DFT results

the elementary step H₂O(ads) + I(ads) → HI(ads) + OH(ads) on η2-CuAl(001) (Al/Cu termination, axes b < c < a) was studied in r²SCAN+rVV10//rev-vdW-DF2 (remark: the same calculation in rev-vdW-DF2 missed its lab check; a lower minimum lies just before the saddle), where its activation energy relative to the separately adsorbed reactants equals 1.18 eV.
Within rev-vdW-DF2, the reaction Ru(Me-amd)2(CO)2* + H* → Ru(Me-amd)(CO)2* + HMe-amd* on Ru(0001) precovered with 10.1 H per nm² (1.59 nm² cell, HMe-amd: N,N'-dimethylacetamidine, Me-amd: N,N'-dimethylacetamidinate) (remark: this method missed its lab check on clean surfaces' barriers; the search may have missed a lower arrangement of the layer; the barrier may be too low, as DFT didn't follow the whole path) is found to have an activation energy relative to the separately adsorbed reactants of 1.40 eV.
Within optB88-vdW//rev-vdW-DF2, the reaction Co(EtCp)2* + H* → Co(EtCp)* + EtCpH* on Co(0001) (EtCpH: 1-ethylcyclopentadiene) (remark: the same calculation in rev-vdW-DF2 missed its lab check; the path may rise further; an H atom lies under the surface at this top, so a lower path may exist; only an estimate, as no saddle converged) is found to have an activation energy relative to the separately adsorbed reactants of 1.31 eV.
the reaction CH3OH* + I* → CH3O* + HI* on Mo(110) precovered with 5.3 I per nm² (1.12 nm² cell) was studied in RPBE//rev-vdW-DF2 (remark: the layer rearranges into a higher form than its reference, and a lower one may exist), where its activation energy relative to the separately adsorbed reactants equals 1.62 eV, its reverse activation energy relative to the separately adsorbed products equals 0.78 eV and its difference in gas-referenced transition-state energy between the covered and clean surfaces (covered − clean) equals 1.63 eV.
Within rev-vdW-DF2, the reaction NH3* + F* → NH2* + HF* on Mo/Si-terminated tetragonal MoSi2(110) (remark: this method missed its lab check) is found to have an activation energy relative to the separately adsorbed reactants of 1.26 eV.
Within RPBE//rev-vdW-DF2, Ni(CH₂CHCH₂)₂* + H* → Ni(CH₂CHCH₂)* + CH₃CHCH₂* on Al-terminated Ni₂Al₃(10-11) (remark: a lower path, on which other bonds change too, may exist; an earlier saddle may be higher) is found to have an activation energy relative to the separately adsorbed reactants of 1.34 eV.
the reaction RuCl4* + Si* → RuCl3* + SiCl* on Ru/Si-terminated CsCl-type RuSi(110) precovered with 14.4 Si per nm² (supercell area of 0.97 nm²) was studied in rev-vdW-DF2 (remark: this method missed its lab check on clean surfaces' barriers; the surface itself rearranges; an adsorbed state may be short-lived; only an estimate, as no saddle converged), where its activation energy relative to the separately adsorbed reactants equals 2.95 eV.
Within rev-vdW-DF2, the Langmuir–Hinshelwood step Rh(CH₂CHCH₂)₃* + O* → Rh(CH₂CHCH₂)₂(CH₂CHCH)* + OH* on the (211) surface of Rh precovered with 7.9 O per nm² (supercell area of 1.78 nm²) (remark: this method missed its lab check on clean surfaces' barriers; the layer rearranges into a higher form than its reference, and a lower one may exist; the barrier may be far too high, as the path may not begin at the reactant's lowest pose) is found to have an activation energy relative to the separately adsorbed reactants of 1.32 eV.